Simulation summary

We ran GGA-PBEsol on hexagonal P1 Pa1 Pt1 (space group #194) and found that its density ρ is 13.61 g/cm3 and its total density of states (TDOS) at E_F is 0.78 per eV per atom.

We ran HSE on monoclinic Ga1 Li1 Mg3 O5 (space group #8) and found that its calculated lowest direct bandgap is 5.89 eV, its density ρ is 4.23 g/cm3 and its formation energy with respect to competing phases is 40 meV/atom.